Simulation summary

When a neutral S atom on As's site in clean (111)A surface of GaAs with 2×2 reconstruction (slab model with a 1.66 nm² lateral cell) is calculated with r2SCAN+rVV10 (remark: this method missed its lab check; includes a rearrangement of the surface; may include the trapping of the dopant's carrier), the segregation energy from the sixth atomic layer to the second atomic layer (a fourfold site) (negative if favourable) is -0.11 eV.
We ran r2SCAN+rVV10 on a neutral O atom on As's site in clean (111)A surface of GaAs with 2×2 reconstruction (slab model with a 1.66 nm² lateral cell) (remark: this method missed its lab check; includes a rearrangement of the surface) and found that its segregation energy from the sixth atomic layer to the second atomic layer (a fourfold site) (negative if favourable) is -0.10 eV, its segregation energy from the sixth atomic layer to the second atomic layer (a threefold site) (negative if favourable) is -1.14 eV and its segregation energy from the sixth atomic layer to the fourth atomic layer (negative if favourable) is 0.01 eV.